With r2SCAN+D3(BJ), we obtain for gallium-site zinc (site 3 of 6) in Ga6TeSe2S3 in P3m1 (1 out of 18) a substitution energy of 0.61 eV. Calculations on silicon-site antimony in SrTiSi2O7 in Cmcm (1 out of 8) with HSE06 yield a substitution energy of 6.88 eV. Calculations on antimony-site phosphorus in B2 uranium antimonide (1 out of 16) with PBEsol yield a substitution energy of -0.66 eV. With HSE06, we obtain for niobium-site antimony (8-fold site) in γ-pentaniobium trisilicide (1 out of 20) a substitution energy of 3.91 eV. With PBEsol, we obtain for silicon-site antimony in Sn2GeSi in P-6m2 (1 out of 8) (remark: doubtful) a substitution energy of 0.29 eV. With PBEsol, we obtain for tin-site lutetium in stannite-type CZTS (1 out of 4) a substitution energy of -2.74 eV. Calculations on manganese-site rhenium in MnAg3Se4 in I-42m (1 out of 4) with MS1 (remark: doubtful: it includes the strain energy of another functional's geometry) yield a substitution energy of 0.96 eV. With r2SCAN+D3(BJ), we obtain for Bi substituting for Se (site 2 of 3) in monoclinic As2Se3 in P21/c (1 in 24) a substitution energy of 1.14 eV. Calculations on Ga substituting for Ni in NiSi in Pmmn (1 in 16) with r2SCAN+rVV10 (remark: doubtful: it includes the strain energy of another functional's geometry) yield a substitution energy of 3.11 eV. With rVV10, we obtain for niobium-site chromium (site 1 of 2) in ZrNb2MoS8 in P3m1 (1 out of 6) a substitution energy of 1.46 eV. Calculations on nitrogen-site carbon (site 1 of 4) in InAl2N2As in Cm (1 out of 12) with optB88-vdW (remark: doubtful: it includes the strain energy of another functional's geometry) yield a substitution energy of 2.62 eV. With PET-OMat-S (machine-learned potential), we obtain for palladium-site copper (10-fold site) in Pd5S2 in P-1 (1 out of 20) a substitution energy of 0.14 eV. With LDA, we obtain for Ge substituting for As in Sr5As3 in P63/mcm (1 in 12) (remark: doubtful: it includes the strain energy of another functional's geometry) a substitution energy of 1.44 eV. Calculations on Hf substituting for Ga in Ga2Te5 in I4/m (1 in 8) with SG4 (remark: doubtful: it includes the strain energy of another functional's geometry) yield a substitution energy of 0.28 eV. With r2SCAN+SOC, we obtain for mercury-site cadmium in Cu2HgGeSe2Te2 in C2 (1 out of 4) (remark: doubtful: it includes the strain energy of another functional's geometry) a substitution energy of -0.72 eV. With PBEsol, we obtain for manganese-site zinc in Sr3MnN3 in Cmcm (1 out of 4) a substitution energy of 1.56 eV. With PBEsol, we obtain for niobium-site aluminum in potassium niobate in Pm (1 out of 8) a substitution energy of 4.49 eV. Calculations on cadmium-site zinc (site 3 of 3) in MgCd5Te6 in P2 (1 out of 10) with HSE06 (remark: doubtful: it includes the strain energy of another functional's geometry) yield a substitution energy of 0.03 eV. With PET-OMat-S (machine-learned potential), we obtain for gallium-site germanium in BaSbGaS4 in P2_1/m (1 out of 4) a substitution energy of 1.40 eV. With r2SCAN+D3(BJ), we obtain for strontium-site rhenium in tetragonal SrCuO2 (1 out of 8) a substitution energy of 5.21 eV. With PBEsol, we obtain for boron-site carbon in Nb2RuB2 in P4/mnc (1 out of 16) a substitution energy of 1.37 eV. Calculations on silicon-site tin in CoNi3Si8 in Fmmm (1 out of 16) with PBEsol yield a substitution energy of 1.48 eV. Calculations on iridium-site rhodium in skutterudite iridium triarsenide (1 out of 8) with PBEsol yield a substitution energy of -0.11 eV. Calculations on tellurium-site bismuth in AgGaSTe in I2_12_12_1 (1 out of 8) with r2SCAN+D3(BJ) yield a substitution energy of 1.54 eV.